{"formula": "cubic molybdenum (Mo)", "sg": "Im-3m", "case": "(111) surface, surface relaxed with 1×1 periodicity, 15.5 Å slab terminated at a 0.91 Å interplanar gap, Mo lying 2.45 Å inward of the highest surface atom", "xc": "r2SCAN", "outward displacement from the bulk site [Å]": 0.01, "lateral displacement from the bulk site [Å]": 0.00, "Bader charge [e]": 0.10, "shortest Mo-Mo distance [Å]": 2.446}
{"formula": "Cu(111) (clean) vs. a-HfO2 (6.7 OH nm⁻²)", "case": "initial uptake of methoxo(methyl)bis(methylcyclopentadienyl)hafnium after the inhibitor pyridine (100 Pa; a full layer wherever it stays), gas-phase precursor at a pressure of 10 Pa", "xc": "transition-state theory on r2SCAN+rVV10 (no better than guessing on published processes)", "remark": "this method missed its lab check on sticking probabilities; first steps on ideal surfaces, not a film's selectivity; one patch of a glass that a learned potential made; this approach missed its lab check on selectivity; uptake on Cu(111) may be too low; uptake on HfO2 may be too low", "log10 of the uptake rate on Cu(111) over that on HfO2 (250 °C)": -54.7}
{"formula": "elementary step CHCHCCHC* + * → CHCCHC* + CH* on Co(0001)", "xc": "r2SCAN+rVV10//rev-vdW-DF2", "remark": "the same calculation in rev-vdW-DF2 missed its lab check; its magnetic state may differ from rev-vdW-DF2's", "activation barrier from the adsorbed reactant [eV]": 1.35}
{"formula": "amorphous In-Zn-O with In:Zn = 5:1", "case": "O atom (bonded to 3 In; 3.46 Å from the defect) at interstitial H (charge +1; as a hydroxyl; nearest metals In at 2.5 Å, In at 2.6 Å, In at 2.7 Å, In at 2.9 Å and In at 3.0 Å)", "xc": "r2SCAN", "remark": "such values missed their lab check; a learned potential made the glass", "quadrupole coupling C_Q of ¹⁷O [MHz]": 4.79, "field-gradient asymmetry η": 0.12}
{"formula": "polar orthorhombic (Pca21) ZrO2 with Y on 12.5% of the cation sites and Ta on 12.5% of the cation sites", "case": "unstressed, disorder represented by a single Zr24Y4Ta4O64 quasirandom cell", "xc": "r2SCAN+rVV10", "remark": "not checked against measurements", "mean optical permittivity": 5.02}
{"formula": "Mo(NH2)2⁻ + O dissociation channel of electron attachment to an isolated MoO(NH2)2 molecule", "xc": "B2GP-PLYP-D3(BJ)//ωB97X-D3(BJ)", "remark": "not checked against measurements; a ground state's spin is unsure; spin-contaminated", "thermochemical threshold energy at 0 K [eV]": 6.40}
{"formula": "dissociation of CHF2I into CHF2 and I in the gas phase", "xc": "r2SCAN-D4//ωB97X-D3(BJ)", "remark": "not checked against measurements", "bond dissociation energy at 0 K [eV]": 2.15}
{"formula": "dissociation of CrOCl2 into CrOCl and Cl in the gas phase", "xc": "CCSD(T)//ωB97X-D3(BJ)", "remark": "not checked against measurements; some of this molecule's thresholds have a large triples correction", "bond dissociation energy at 0 K [eV]": 3.74}
{"formula": "otherwise H-covered Si(001)-2×1 with unrebonded SB steps", "case": "reaction Cl* + H* → HCl(g) (recombinative desorption) at two neighbouring atoms of a step's edge (Ge-Cl and Ge-H), 4.73 nm² cell", "xc": "r2SCAN+rVV10", "remark": "not checked against measurements; a state with two lone dangling bonds may have a lower, spin-polarized form", "reaction energy (to the adsorbed products, before desorption) [eV]": 2.16}
{"formula": "otherwise clean Si(001)-(2×1) with one subsurface P atom directly below the reaction site", "case": "reaction PH2* → PH* + H* (decomposition of an adsorbed fragment; the group's H moves to a surface Si atom that is two bonds from its site, and its P atom bonds to a surface Si atom that is two bonds from its site) at the two atoms of one dimer (Si-PH2 and Si-H), surface cell area 2.36 nm²", "xc": "HSE06-D3(BJ)//r2SCAN+rVV10", "remark": "r2SCAN+rVV10 missed its lab check on barriers; a bare dimer is flat rather than buckled in some state", "activation barrier [eV]": 0.87, "reverse barrier [eV]": 0.90}
{"formula": "Si3N4 (amorphous)", "case": "reaction Si-N + HF → Si-F + H-N of one molecule with one Si-N bond, lowest located in a site search for this bond type", "xc": "r2SCAN on r2SCAN+rVV10 geometries", "remark": "the same calculation in r2SCAN+rVV10 missed its lab check on reaction energies; a learned potential made the glass; the attacked bond doesn't fully break", "reaction energy (from the free gas and the empty glass, negative if favourable) [eV]": -1.86}
{"formula": "cubic boron monoarsenide", "case": "Zr-for-B substitution (Zr_B), 1×10²⁰ cm⁻³ defects in the +1 charge state, Zr displaced from the lattice site on relaxation, without phonon–carrier scattering", "xc": "HSE06 (partly with r2SCAN force constants) + T-matrix and Boltzmann transport", "remark": "the same calculation in r2SCAN missed its lab check on dopants that give free carriers; from a small supercell, whose images affect the defect strongly", "lattice thermal conductivity at 300 K (with only the defect's mass change) [W/(m K)]": 194, "lattice thermal conductivity at 300 K (with only the defect's force-constant change) [W/(m K)]": 119}
{"formula": "amorphous 2:1:1 indium-gallium-zinc oxide", "case": "Ga atom (neighbours O at 1.87, 1.87 and 1.89 Å; H at 1.54 Å; nearest metal In at 3.00 Å; 1.54 Å from the defect) at interstitial H (charge -1; as H on metal; nearest metals Ga at 1.5 Å, In at 2.3 Å, In at 2.9 Å, In at 3.1 Å and In at 3.3 Å)", "xc": "r2SCAN", "remark": "not checked against measurements; a learned potential made the glass; usually not the lowest form at this charge; includes a lasting rearrangement of the glass; without the cell's charged background, about 0.2 eV higher per unit of positive charge; with the core hole its sign may differ", "initial-state Ga 1s binding-energy shift (relative to its element's mean in the defect-free film) [eV]": 0.46, "initial-state Ga 1s binding-energy shift (relative to the same atom without the defect) [eV]": 0.26}
{"formula": "Sb-substituted wurtzite GaN (25% cation-site substitution)", "case": "zero pressure, one Ga36Sb12N48 SQS, single-domain state", "xc": "LDA", "remark": "the same calculation in r2SCAN+rVV10 missed its lab check; the gap is narrow, which makes responses unsure; functionals disagree widely", "piezoelectric constant d33 [pm/V]": -2.5, "piezoelectric constant d33,f of a clamped film (along c) [pm/V]": -1.30}
{"formula": "gaseous InCl(NH2)2", "xc": "PBE0-D3(BJ)", "dipole moment [D]": 3.49, "HOMO energy [eV]": -7.43, "computed HOMO-LUMO gap [eV]": 5.86, "zero-point energy [kJ/mol]": 134.7, "standard entropy at 298 K [J/(mol K)]": 357, "harmonic wavenumber of the strongest infrared band [cm-1]": 456}
{"formula": "native copper oxide modeled as Cu2O(100) with 5.6 bridging OH nm⁻²", "case": "reaction O-H* + Mo(C6H6)2 → O-Mo(C6H6)(C6H6·H)*, cell footprint 1.43 nm², gas pressure set to 10 Pa", "xc": "transition-state theory on optB88-vdW//r2SCAN+rVV10", "remark": "r2SCAN+rVV10 missed its lab check on sticking probabilities; a lower path may exist; a structure isn't fully relaxed; the product can fall back, so it assumes a further step that takes 1 s; with estimated vibrations", "log10 of the net rate per site in s⁻¹, ignoring competing reactions (150 °C)": -11.2, "log10 of the net rate per site in s⁻¹, ignoring competing reactions (250 °C)": -11.4, "log10 of the net rate per site in s⁻¹, ignoring competing reactions (350 °C)": -11.5, "log10 of the net rate per site in s⁻¹, ignoring competing reactions (450 °C)": -11.6}
{"formula": "anatase-phase TiO2 with 1 Lu substituted for Ti and 1 H inserted interstitially in a cell of 8 formula units", "case": "minimum-energy arrangement among those tried, cell and ions relaxed to zero stress, Cm, a ≤ b along the undistorted anatase axes, single-domain state, fixed cell, 0 K", "xc": "PBEsol", "remark": "the same calculation in r2SCAN+rVV10 missed its lab check; the cell is polar, so this may be a frozen ferroelectric's response", "mean static permittivity": 58.8, "static permittivity along a": 50.4, "static permittivity along b": 102, "static permittivity along c": 24.4}
{"formula": "gaseous GaH2Me", "case": "name: dihydrido(methyl)gallium", "xc": "ωB97X-D3(BJ)", "Ga-H distance (center to ligand) [Å]": 1.571, "Ga-C distance [Å]": 1.965, "smallest C-Ga-H angle [degrees]": 120, "largest C-Ga-H angle [degrees]": 121, "H-Ga-H angle [degrees]": 119}
{"formula": "gas-phase reaction [Zn(OSiMe3)2]2 → 2 Zn(OSiMe3)2", "xc": "a collision-limit estimate on ωB97M(2)//PBE0-D3(BJ)", "remark": "not checked against measurements", "log10 of an upper bound on the high-pressure rate constant in s⁻¹ (200 °C)": 3.6, "log10 of an upper bound on the high-pressure rate constant in s⁻¹ (300 °C)": 6.8, "log10 of an upper bound on the high-pressure rate constant in s⁻¹ (400 °C)": 9.1}
{"formula": "[MnF(OH)(H2O)4] in water", "case": "total spin 5/2 in an octahedral environment", "xc": "B3LYP-D4/C-PCM with no outer waters", "O-H bond length of the most positive H [Å]": 0.970, "zero-point energy [kJ/mol]": 280.8, "coordination number of Mn": 6}
{"formula": "(0001)-oriented α-quartz (SiO2) with 9.7 × 10¹⁴ geminal surface hydroxyls per cm²", "case": "etch step (*O)SiF3 + COF2(g) → *OCOF + SiF4(g) (COF2 breaking the last Si-O back bond; once the site has reacted with 1 HF), 1.44 nm² supercell", "xc": "transition-state theory on r2SCAN+rVV10", "remark": "this method missed its lab check on barriers", "log10 of the rate of crossing the barrier in s⁻¹ (from the gas at 1 Torr, per free site, 25 °C)": -41.8, "log10 of the rate of crossing the barrier in s⁻¹ (from the gas at 1 Torr, per free site, 250 °C)": -24.3, "log10 of the rate of crossing the barrier in s⁻¹ (from the gas at 1 Torr, per free site, 600 °C)": -14.8, "log10 of the rate constant of crossing the barrier in s⁻¹ (from the adsorbed state, 25 °C)": -35.0, "log10 of the rate constant of crossing the barrier in s⁻¹ (from the adsorbed state, 250 °C)": -15.7, "log10 of the rate constant of crossing the barrier in s⁻¹ (from the adsorbed state, 600 °C)": -5.5}
{"formula": "substitutional Al at a top-layer Si site of Co/Si-terminated CoSi(100)", "xc": "RPBE on rescaled rev-vdW-DF2 geometries", "remark": "the same calculation in rev-vdW-DF2 missed its lab check on pure metals", "segregation energy (from the like site 4.4 Å deep, negative if this site is favored) [eV]": 0.17}
{"formula": "gaseous Ga(MeCp)Me", "case": "name: methyl(methylcyclopentadienyl)gallium", "xc": "ωB97X-D3(BJ)", "shortest Ga-C distance (center to ligand) [Å]": 2.035, "longest Ga-C distance (center to ligand) [Å]": 2.587, "C-Ga-MeCp angle [degrees]": 133}
{"formula": "DB_Si (Ge2O back-bond configuration) near the Si0.75Ge0.25(001)/SiO2/HfO2 interface (Si0.75Ge0.25 at the in-plane lattice constant of Si)", "case": "0.4 Å into the Si0.75Ge0.25 from interface 4, the lower (001) face of Si0.75Ge0.25 against SiO2, total charge 0, reaction: Si-H → bare Si + H on a nearby anion", "xc": "HSE06", "remark": "one path at one site in one model; this method missed its lab check", "forward barrier [eV]": 2.60}